{"compound": "Ni5AlSeS", "space_group": "Cmcm", "method": "revTPSS", "remark": "doubtful: it includes the strain energy of another functional's geometry", "mixing enthalpy with respect to I4/mmm Ni₅AlSe₂ and I4/mmm Ni₅AlS₂ [meV per atom]": -0.901}